DFT results

Crystal, Space group, Functional, E_form [eV/atom]
tetragonal V2Rh9Al, "P4/mmm, tetragonal", r2SCAN meta-GGA, -0.5